At the PBEsol (partly with r2SCAN force constants) + Boltzmann transport (3- and 4-phonon and isotope scattering) level, β-gallium oxide (300 K, relaxation-time approximation) shows a mean free path below which phonons carry 10% of the heat of 5.4 nm, a mean free path below which phonons carry 50% of the heat of 67 nm and a mean free path below which phonons carry 90% of the heat of 820 nm. According to HSE06 (partly with r2SCAN force constants) + Boltzmann transport (3- and 4-phonon and isotope scattering), 3C-SiC (F-43m) (300 K, relaxation-time approximation) has a mean free path below which phonons carry 10% of the heat of 79 nm, a mean free path below which phonons carry 50% of the heat of 580 nm and a mean free path below which phonons carry 90% of the heat of 15000 nm. At the PBEsol (partly with r2SCAN force constants) + Boltzmann transport (3- and 4-phonon and isotope scattering) level, wurtzite BeO (P63mc) (300 K, relaxation-time approximation) shows a mean free path below which phonons carry 10% of the heat of 54 nm, a mean free path below which phonons carry 50% of the heat of 91 nm and a mean free path below which phonons carry 90% of the heat of 1100 nm.